First-principles data

* single Co adatom on Si0.5Ge0.5(100)-(2×1), with one H on each dimer atom, reactive adsorption included: PBEsol (remark: the same calculation in r2SCAN+rVV10 missed its lab check; an atom lies within the surface; it reacts with the surface, and a lower structure may well be missing) binding energy relative to the free atom (positive = bound) 4.41 eV
* SiH3SiH2 adsorbed on Ru(0001): rev-vdW-DF2 (remark: an adsorbate has partly split; some starts fell apart, so it may be short-lived) minimum adsorbate–surface Si–Ru distance 2.33 Å, minimum adsorbate–surface H–Ru distance 1.68 Å, largest Si-H bond length inside the adsorbate 1.89 Å, d(Si–Si) in the adsorbate 2.92 Å
* Sn-substituted perovskite BaTiO3 (5 Sn on Ti sites per 8 formula units), 1 SQS cell, stress = 0: LDA (remark: not checked against measurements) energy with respect to 0.375 BaTiO3 + 0.625 BaSnO3 in their perovskite phases -1.1 meV per formula unit
* molybdenum (Im-3m), suspended (110)-oriented film, 0.67 nm in thickness,, slab of 3 atomic layers, ordered F adlayer (7.1 atoms/nm²) on the top surface, 300 K, transport along [001]: RPBE on rescaled r2SCAN geometries (remark: not checked against measurements) Sharvin conductance per unit width with EF shifted by -0.2 eV 10.7 G₀/nm, Sharvin conductance per unit width with EF shifted by -0.1 eV 9.44 G₀/nm, Sharvin conductance per unit width with EF shifted by +0.1 eV 9.41 G₀/nm, Sharvin conductance per unit width with EF shifted by +0.2 eV 10.5 G₀/nm
* the gas-phase dissociative ionization e⁻ + GeEtCl3 → GeCl3⁺ + C2H5 + 2 e⁻: r2SCAN-D4//ωB97X-D3(BJ) (remark: not checked against measurements) thermochemical threshold at 0 K 11.53 eV
* disilicon dinitride oxide (Cmc21), missing nitrogen atom (v_N), +2 charge state, S = 1/2, symmetry close to C1: HSE06 (remark: this charge is never the stable one) combined contribution of all nitrogen atoms to the net spin magnetisation 0.24 electrons, combined contribution of all oxygen atoms to the net spin magnetisation 0.09 electrons, combined contribution of all silicon atoms to the net spin magnetisation 0.67 electrons
* osmium monosilicide (Pm-3m), substitutional Cl (Cl_Os) in the off-centre configuration: r2SCAN ΔV_rel, 216-site supercell 7.8 Å3, minimum interatomic distance between the defect atom and Os 2.34 Å, displacement of the Cl defect atom from its site center 0.77 Å, QTAIM charge of the Cl defect atom -0.98 e
* CH2CHCHCHCCH adsorbate on the aluminum-terminated (001) face of θ-CuAl2: detailed balance with unit sticking on RPBE//rev-vdW-DF2 (remark: the same calculation in rev-vdW-DF2 missed its lab check on binding energies) log₁₀ of the desorption rate coefficient in s⁻¹ at 200 °C 0.4, log₁₀ of the desorption rate coefficient in s⁻¹ at 300 °C 3.9, log₁₀ of the desorption rate coefficient in s⁻¹ at 400 °C 6.3
* bare (111)-oriented platinum surface, ordered monolayer of the thiol C12H10S (R-SH → RS* + ½ H2, R = biphenyl-4-yl), molecular coverage 5 nm⁻², 2 per periodic cell: r2SCAN+rVV10 on rev-vdW-DF2 geometries (remark: not checked against measurements) monolayer formation energy per molecule from the uncoated substrate and the vapor (negative values favorable) -1.91 eV, bare-substrate work function 5.84 eV
* breakup of surface-bound CCHCHCHC into adsorbed CHCHCHC and a C adatom on the ruthenium/silicon-terminated (110) face of RuSi with the CsCl crystal structure: RPBE//rev-vdW-DF2 Ea from the adsorbed reactant 1.73 eV
* crystalline GaAs (F-43m) containing 6.25 Be_Ga impurities per hundred Ga sites (1.4×10²¹ cm⁻³), neutral dopants arranged periodically, fixed undoped r2SCAN cell, without spin-orbit interaction: TASK on r2SCAN geometries (remark: the same calculation in HSE06 missed its lab check) absorption-edge blueshift 0.705 eV, optical effective mass of the valence-band holes 0.434 m_e, bare plasma energy 2.09 eV
* amorphous InGaZnO4 of low density (4.75 g/cm³), Ga atom (bonded to 4 O; 3.80 Å from the defect) at an O vacancy (charge +2; the missing O was bonded to 1 In, 1 Ga and 1 Zn; nearest metals Zn at 2.0 Å, In at 2.3 Å, Ga at 2.9 Å, Zn at 3.2 Å and Ga at 3.3 Å): LAK on r2SCAN geometries (remark: such values missed their lab check; a learned potential made the glass) ⁷¹Ga quadrupolar coupling constant C_Q -15.4 MHz
* amorphous WO3 with 4.1 OH per nm² (a model of tungsten's native oxide), reaction O-H* + HfCp2Cl2 → O-Hf(C5H5)2Cl* + HCl (HfCp2Cl2 = dichlorobis(cyclopentadienyl)hafnium), 1.46 nm² cell, gas at 10 Pa: transition-state theory on rev-vdW-DF2//r2SCAN+rVV10 (remark: not checked against measurements; a structure isn't fully relaxed; one patch of a glass that a learned potential made) Arrhenius desorption energy E_des of the gaseous product, T = 250 °C 0.46 eV, log10 k in s⁻¹ for the product desorption step at 250 °C 10.9
* amorphous In-Zn oxide (In:Zn = 1:3), O atom (bonded to 2 In and 2 Zn; to 1 In and 3 Zn without the defect; 2.96 Å from the defect) at an O vacancy holding two H (charge 0; as two H on metals; the missing O was bonded to 2 In and 2 Zn; nearest metals Zn at 1.9 Å, Zn at 2.3 Å, In at 2.4 Å, In at 2.6 Å and Zn at 2.7 Å): LAK on r2SCAN geometries (remark: such values missed their lab check; a learned potential made the glass; includes a lasting rearrangement of the glass) electric quadrupole coupling constant C_Q of the O-17 nucleus -2.42 MHz
* silicon (100)-(2×1) with a single bromine on each dimer atom, etch step (*Si)SiBr3 → *SiBr + SiBr2(g) (SiBr2 leaving; once the site has reacted with 2 HBr), lateral cell area of 1.18 nm²: rev-vdW-DF2//r2SCAN+rVV10 (remark: not checked against measurements; includes the strain of a crowded layer) ΔEr for forming the adsorbed products, before they desorb -0.16 eV
* amorphous In-Ga-Zn oxide (In:Ga:Zn = 3:1:1), O atom (bonded to 1 In and 2 Ga; 3.53 Å from the defect) at interstitial H (charge -1; as a hydroxyl; nearest metals Zn at 2.3 Å, Zn at 2.5 Å, In at 2.5 Å, In at 2.8 Å and Ga at 3.0 Å): r2SCAN (remark: such values missed their lab check; a learned potential made the glass; metals trap two of the electrons, and in HSE06 such forms are almost never as stable as charge +1; includes a lasting rearrangement of the glass) electric quadrupole coupling constant C_Q of the O-17 nucleus 6.01 MHz, quadrupole asymmetry parameter η 0.61
* Na2AuSn3 (P63/mmc), r2SCAN structure: HSE06 + Boltzmann transport with a constant relaxation time (remark: the same calculation in r2SCAN missed its lab check on Hall coefficients for a constant mean free path; the mean Hall coefficient's sign depends on the scattering that is assumed) initial slope dρ_H/dB of the ordinary Hall resistivity for B ∥ a at 295 K (negative if electron-like) 10.6 ×10⁻¹⁰ m³/C, ordinary part of the weak-field Hall coefficient at 295 K for H//c (RH < 0 if electron-like) 15.6 ×10⁻¹⁰ m³/C, orientationally averaged weak-field ordinary Hall coefficient at 295 K 12.3 ×10⁻¹⁰ m³/C
* gaseous SF3Cl, name: chlorotrifluorosulfur: ωB97M-V//ωB97X-D3(BJ) cation total energy change from the neutral's equilibrium geometry to its own (a weakly bound complex of fragments) -1.73 eV, change in anion energy upon geometry optimization from the neutral structure -1.74 eV
* interstitial H near the interface of pseudomorphic Si0.75Ge0.25 on Si(001), 1.3 Å into the Si from interface 1, bonded to 2 Si at charge +1, bonded to 1 Si at charge -1, Fermi level at the VBM of Si0.75Ge0.25, against H2 molecules: HSE06 (remark: one site in one model; not checked against measurements) formation energy of the +1 charge state 1.11 eV, formation energy of the 0 charge state 1.78 eV, formation energy of the -1 charge state 2.15 eV
* SiO2 with an amorphous structure, one H2 molecule, min.-energy site, 1 cell, d(center–nearest atom) = 3.06 Å in pristine glass, min. contact d(H···O) = 2.78 Å: rev-vdW-DF2 on r2SCAN+rVV10 geometries (remark: not checked against measurements; a learned potential made the glass) incorporation energy relative to the isolated gas species (negative if bound) -0.14 eV
* bare Cu(100), ordered monolayer of the phosphonic acid C12H27O3P (R-PO(OH)2 → RPO3H* + ½ H2, R = dodecyl), 3.94 molecules per nm², 1 per cell: rev-vdW-DF2 number of tail bonds in the gauche conformation 0 per cell, average number of bonds between adsorbate and surface, Nb 3 per molecule, mean bond length between adsorbate O and surface Cu 2.12 Å
* the aqueous oxidation of the Si-Si bond of SiH(OSiH3)(SiH3)-SiH3 (a cluster model of silicon's native oxide) by HO2⁻, 3 further explicit waters, etchant at 1 mol/L, multistep oxidation: LC-ωPBE-D3(BJ)/SMD//B3LYP-D4 (remark: this method missed its lab check) Gibbs free energy of the reactant complex relative to the separated reactants at 25 °C 21.9 kJ mol⁻¹, activation free energy from the separated reactants to the first transition state (Si–O bond formation) at 25 °C 34.3 kJ mol⁻¹, Gibbs free energy of the intermediate (adduct) relative to the separated reactants at 25 °C -0.8 kJ mol⁻¹, free energy of the second transition state (Si–O bond forming, Si–Si and O–O bonds breaking, hydrogen transfer) with respect to the isolated reactants at 25 °C 35.9 kJ mol⁻¹, Gibbs free energy of the product complex relative to the separated reactants at 25 °C -521.9 kJ mol⁻¹
* missing oxygen atom in amorphous In-Ga-Zn oxide with In, Ga and Zn in the atomic ratio 1:1:4, site mean, EF set to the CBM, μ = ½E(O2): HISS (remark: a learned potential made the glass; not checked against measurements) energy required to form the defect in charge state +2 4.55 eV
* gas-phase ion-pair formation e⁻ + InMe2I → InMe2⁺ + I⁻ + e⁻: PBE0-D3(BJ)//ωB97X-D3(BJ) (remark: not checked against measurements) thermochemical threshold at 0 K 6.03 eV